DFT results

Crystal  Space group  Theory  Remark  Formation energy from the elements [eV per atom]
ordered RbCd0.5Zn0.5F3  Fm-3m  optB88-vdW  -  -2.79
TiLi  P4/nmm  RPA@r²SCAN  doubtful: it includes the strain energy of another functional's geometry  0.13